DFT results

Formula; Space group; Case; Method; Isotropic ¹³C hyperfine coupling constant [MHz]; Dipolar part of the ¹³C hyperfine interaction, (A∥ − A_iso)/2 [MHz]; Local spin population from Voronoi analysis [electrons]
4H-carborundum; P6₃mc, #186; Ni dopant on a Si site, 4H polytype, charge 0, spin 1, on the hexagonal site of Si, about Cs symmetry, nucleus: C with 4 Si at 1.88 to 1.89 Å, 4.75 Å from the atom with the most spin; DD-PBE0 on HSE06 geometries; 5.47; 1.23; 0.022
C; Fd-3m; interstitial C next to interstitial C, charge -1, spin 1/2, about C1 symmetry, nucleus: C with 3 C at 1.28 to 1.41 Å, part of the defect, 2.36 Å from the atom with the most spin; DD-PBE0 on HSE06 geometries; 2.90; 0.62; 0.002